Simulation summary

crystal & space group & theory & result \\
\hline
TlPuBr$_5$ & C2/c & r²SCAN+rVV10 & electron density-of-states effective mass 10 m_0; effective density of states in the conduction band at 300 K 8.3e+20 per cm³; energy difference from the first conduction band to the next with the same spin 0.00 eV; energy separation to the opposite-spin conduction band minimum 1.21 eV; valence-band hole effective mass 2.2 m_0; valence band DOS mass 1.4 m_0 \\
BaSrTa$_2$O$_7$ & Immm & DFT (r2SCAN) & electron density-of-states effective mass 1.2 m_0; effective density of states in the conduction band at 300 K 3.5e+19 per cm³; energy separation to the next conduction band 0.10 eV; valence-band hole effective mass 2.5 m_0; valence band DOS mass 5.5 m_0; effective valence band density of states (300 K) 3.2e+20 per cm³ \\
C$_{12}$H$_{21}$ClN$_2$O & P-1 & r²SCAN+rVV10 & electron density-of-states effective mass 9.9 m_0; effective density of states in the conduction band at 300 K 7.8e+20 per cm³; energy separation to the next conduction band 0.03 eV; valence-band hole effective mass 30 m_0; valence band DOS mass 16 m_0; effective valence band density of states (300 K) 1.5e+21 per cm³ \\
CuGaBr$_4$ & P-42c & r²SCAN+rVV10 & electron density-of-states effective mass 0.41 m_0; effective density of states in the conduction band at 300 K 6.5e+18 per cm³; energy separation to the next conduction band 0.51 eV; valence-band hole effective mass 5.5 m_0; valence band DOS mass 5.3 m_0; effective valence band density of states (300 K) 3e+20 per cm³ \\
indium antimonate & P2$_1$/c & DFT (r2SCAN) & electron density-of-states effective mass 0.24 m_0; effective density of states in the conduction band at 300 K 2.9e+18 per cm³; energy separation to the next conduction band 4.80 eV; valence-band hole effective mass 1.8 m_0; valence band DOS mass 1.8 m_0; effective valence band density of states (300 K) 6e+19 per cm³ \\
NaCrHf$_2$F$_{11}$ & P-1 & r²SCAN+U & electron density-of-states effective mass 16 m_0; effective density of states in the conduction band at 300 K 1.6e+21 per cm³; energy difference from the first conduction band to the next with the same spin 0.70 eV; energy separation to the opposite-spin conduction band minimum 0.73 eV; valence-band hole effective mass 21 m_0; valence band DOS mass 14 m_0 \\
C$_{22}$H$_{15}$Cl$_2$O$_6$P & P1 & r²SCAN+rVV10 & electron density-of-states effective mass 11 m_0; effective density of states in the conduction band at 300 K 9.4e+20 per cm³; energy separation to the next conduction band 0.11 eV; valence-band hole effective mass 7.8 m_0; valence band DOS mass 9.3 m_0; effective valence band density of states (300 K) 7.1e+20 per cm³ \\
Tl$_2$Bi$_2$NpS$_6$ & C2/m & r²SCAN+rVV10 & electron density-of-states effective mass 4.5 m_0; effective density of states in the conduction band at 300 K 2.4e+20 per cm³; energy difference from the first conduction band to the next with the same spin 0.00 eV; energy separation to the opposite-spin conduction band minimum 0.45 eV; valence-band hole effective mass 1.6 m_0; valence band DOS mass 1.9 m_0 \\
Cu2ZnF6 & Pnnm & DFT (r2SCAN) & electron density-of-states effective mass 29 m_0; effective density of states in the conduction band at 300 K 4e+21 per cm³; energy difference from the first conduction band to the next with the same spin 0.00 eV; valence-band hole effective mass 11 m_0; valence band DOS mass 11 m_0; effective valence band density of states (300 K) 9.7e+20 per cm³ \\
BiZn$_2$SbO$_6$ & R3 & DFT (r2SCAN) & electron density-of-states effective mass 0.41 m_0; effective density of states in the conduction band at 300 K 6.5e+18 per cm³; energy separation to the next conduction band 2.57 eV; valence-band hole effective mass 1.6 m_0; valence band DOS mass 3.5 m_0; effective valence band density of states (300 K) 1.6e+20 per cm³ \\
RbAgMnCl$_6$ & C2 & r²SCAN+U+rVV10 & electron density-of-states effective mass 9.5 m_0; effective density of states in the conduction band at 300 K 7.3e+20 per cm³; energy difference from the first conduction band to the next with the same spin 0.00 eV; valence-band hole effective mass 33 m_0; valence band DOS mass 13 m_0; effective valence band density of states (300 K) 1.2e+21 per cm³ \\
Ba3Mn2ZrO9 & P63/mmc & r²SCAN+U & electron density-of-states effective mass 17 m_0; effective density of states in the conduction band at 300 K 1.8e+21 per cm³; energy difference from the first conduction band to the next with the same spin 0.00 eV; valence-band hole effective mass 2.1 m_0; valence band DOS mass 2.0 m_0; effective valence band density of states (300 K) 6.9e+19 per cm³ \\
Li$_4$NiPtO$_6$ & C2 & r²SCAN+U & electron density-of-states effective mass 2.5 m_0; effective density of states in the conduction band at 300 K 9.7e+19 per cm³; energy separation to the next conduction band 0.24 eV; valence-band hole effective mass 3.2 m_0; valence band DOS mass 3.1 m_0; effective valence band density of states (300 K) 1.4e+20 per cm³ \\
BaPuBr$_6$ & R-3 & r²SCAN+rVV10 & electron density-of-states effective mass 6.0 m_0; effective density of states in the conduction band at 300 K 3.7e+20 per cm³; energy difference from the first conduction band to the next with the same spin 0.23 eV; energy separation to the opposite-spin conduction band minimum 1.17 eV; valence-band hole effective mass 4.7 m_0; valence band DOS mass 4.3 m_0 \\
NaLi$_2$SbCl$_8$ & P-1 & r²SCAN+rVV10 & electron density-of-states effective mass 2.0 m_0; effective density of states in the conduction band at 300 K 7e+19 per cm³; energy separation to the next conduction band 3.68 eV; valence-band hole effective mass 8.7 m_0; valence band DOS mass 11 m_0; effective valence band density of states (300 K) 8.6e+20 per cm³ \\
Cs2SrSnCl6 & Fm-3m & r²SCAN+rVV10 & electron density-of-states effective mass 1.8 m_0; effective density of states in the conduction band at 300 K 5.9e+19 per cm³; energy separation to the next conduction band 0.33 eV; valence-band hole effective mass 0.97 m_0; valence band DOS mass 2.3 m_0; effective valence band density of states (300 K) 8.6e+19 per cm³ \\
Cs3TlMn2Br8 & P-3m1 & r²SCAN+U+rVV10 & electron density-of-states effective mass 5.7 m_0; effective density of states in the conduction band at 300 K 3.4e+20 per cm³; energy difference from the first conduction band to the next with the same spin 0.14 eV; valence-band hole effective mass 5.1 m_0; valence band DOS mass 5.6 m_0; effective valence band density of states (300 K) 3.3e+20 per cm³ \\
lithium hexafluoromanganate(IV) & P-3m1 & r²SCAN+U & electron density-of-states effective mass 19 m_0; effective density of states in the conduction band at 300 K 2.1e+21 per cm³; energy difference from the first conduction band to the next with the same spin 0.00 eV; energy separation to the opposite-spin conduction band minimum 0.75 eV; valence-band hole effective mass 6.6 m_0; valence band DOS mass 4.4 m_0 \\
YTiIrO$_6$ & C2/c & DFT (r2SCAN) & electron density-of-states effective mass 6.1 m_0; effective density of states in the conduction band at 300 K 3.8e+20 per cm³; energy difference from the first conduction band to the next with the same spin 0.11 eV; valence-band hole effective mass 7.2 m_0; valence band DOS mass 8.7 m_0; effective valence band density of states (300 K) 6.5e+20 per cm³ \\
RbTmZnTe$_3$ & Cmcm & r²SCAN+rVV10 & electron density-of-states effective mass 0.82 m_0; effective density of states in the conduction band at 300 K 1.8e+19 per cm³; energy separation to the next conduction band 0.31 eV; valence-band hole effective mass 0.43 m_0; valence band DOS mass 0.70 m_0; effective valence band density of states (300 K) 1.5e+19 per cm³ \\
C$_4$H$_{10}$TeS$_2$Br$_4$ & P1 & r²SCAN+rVV10 & electron density-of-states effective mass 6.2 m_0; effective density of states in the conduction band at 300 K 3.9e+20 per cm³; energy separation to the next conduction band 0.04 eV; valence-band hole effective mass 5.2 m_0; valence band DOS mass 8.2 m_0; effective valence band density of states (300 K) 5.9e+20 per cm³ \\
K$_8$ThMo$_6$O$_{24}$ & P-1 & DFT (r2SCAN) & electron density-of-states effective mass 14 m_0; effective density of states in the conduction band at 300 K 1.4e+21 per cm³; energy separation to the next conduction band 0.00 eV; valence band DOS mass 18 m_0; effective valence band density of states (300 K) 2e+21 per cm³; energy separation ΔE to the next valence band 0.00 eV \\
Ti2O3 & Cc & r²SCAN+U & electron density-of-states effective mass 4.8 m_0; effective density of states in the conduction band at 300 K 2.6e+20 per cm³; energy difference from the first conduction band to the next with the same spin 0.18 eV; valence-band hole effective mass 3.8 m_0; valence band DOS mass 4.4 m_0; effective valence band density of states (300 K) 2.3e+20 per cm³ \\
Rb$_3$CuCl$_5$ & Ibam & r²SCAN+rVV10 & electron density-of-states effective mass 14 m_0; effective density of states in the conduction band at 300 K 1.3e+21 per cm³; energy difference from the first conduction band to the next with the same spin 0.00 eV; energy separation to the opposite-spin conduction band minimum 4.29 eV; valence-band hole effective mass 4.4 m_0; valence band DOS mass 3.3 m_0 \\
SrPdIrO$_6$ & P-31c & DFT (r2SCAN) & electron density-of-states effective mass 16 m_0; effective density of states in the conduction band at 300 K 1.6e+21 per cm³; energy difference from the first conduction band to the next with the same spin 0.13 eV; valence-band hole effective mass 4.0 m_0; valence band DOS mass 9.6 m_0; effective valence band density of states (300 K) 7.4e+20 per cm³ \\
Y2MgSe4 & I-42d & DFT (r2SCAN) & electron density-of-states effective mass 1.9 m_0; effective density of states in the conduction band at 300 K 6.5e+19 per cm³; energy separation to the next conduction band 0.15 eV; valence-band hole effective mass 0.75 m_0; valence band DOS mass 0.72 m_0; effective valence band density of states (300 K) 1.5e+19 per cm³ \\
K$_3$Zn(NO$_3$)Cl$_4$ & Pnma & DFT (r2SCAN) & electron density-of-states effective mass 8.6 m_0; effective density of states in the conduction band at 300 K 6.4e+20 per cm³; energy separation to the next conduction band 0.00 eV; valence-band hole effective mass 7.0 m_0; valence band DOS mass 11 m_0; effective valence band density of states (300 K) 8.7e+20 per cm³ \\
Tl$_2$PuS$_3$ & P2$_1$/m & r²SCAN+rVV10 & electron density-of-states effective mass 9.3 m_0; effective density of states in the conduction band at 300 K 7.1e+20 per cm³; energy difference from the first conduction band to the next with the same spin 0.00 eV; valence-band hole effective mass 1.4 m_0; valence band DOS mass 1.9 m_0; effective valence band density of states (300 K) 6.7e+19 per cm³ \\
Y$_3$TiO$_5$(OH)$_3$ & P2$_1$/m & DFT (r2SCAN) & electron density-of-states effective mass 7.3 m_0; effective density of states in the conduction band at 300 K 4.9e+20 per cm³; energy separation to the next conduction band 0.00 eV; valence-band hole effective mass 2.6 m_0; valence band DOS mass 6.5 m_0; effective valence band density of states (300 K) 4.1e+20 per cm³ \\
Sr2HfTcO6 & Fm-3m & DFT (r2SCAN) & electron density-of-states effective mass 1.7 m_0; effective density of states in the conduction band at 300 K 5.6e+19 per cm³; energy difference from the first conduction band to the next with the same spin 0.72 eV; valence-band hole effective mass 1.7 m_0; valence band DOS mass 3.2 m_0; effective valence band density of states (300 K) 1.4e+20 per cm³ \\
FrAlS$_2$ & C2/c & r²SCAN+rVV10 & electron density-of-states effective mass 0.30 m_0; effective density of states in the conduction band at 300 K 4.1e+18 per cm³; energy separation to the next conduction band 0.84 eV; valence-band hole effective mass 2.3 m_0; valence band DOS mass 4.3 m_0; effective valence band density of states (300 K) 2.3e+20 per cm³ \\
SrZnHf$_2$N$_4$ & Cmcm & DFT (r2SCAN) & electron density-of-states effective mass 0.70 m_0; effective density of states in the conduction band at 300 K 1.5e+19 per cm³; energy separation to the next conduction band 0.21 eV; valence-band hole effective mass 0.78 m_0; valence band DOS mass 0.83 m_0; effective valence band density of states (300 K) 1.9e+19 per cm³ \\